Simulation summary

* InN2Sc [R-3m]: PBEsol CBM effective mass 0.71 m_0
* O8SiTi3 [C2/m], keeping the Sn3SiO8 lattice: r2SCAN (remark: doubtful) CBM effective mass 1.14 m_0
* WMoTe4 [P-6m2]: LDA CBM effective mass 0.46 m_0
* WHfSi2O8 [Imm2]: BLYP (remark: doubtful: the gap is so narrow that the bands may be inverted) CBM effective mass 1.80 m_0
* Al3O6Sc [Cm]: mBJ (remark: doubtful) CBM effective mass 2.12 m_0
* GeO8Ti2Zr [Cm], applied [100]–[010] shear of +4.5%: LDA (remark: doubtful) CBM effective mass 1.00 m_0
* AlAs4GaIn2 [P-42m], ε = +1.6% along [001], all other strain components zero: rSCAN CBM effective mass 0.04 m_0
* Bi2CaO6Sn [R-3], biaxial ε_∥ = -0.75%, (0001) plane: PBE+D3(BJ) CBM effective mass 0.52 m_0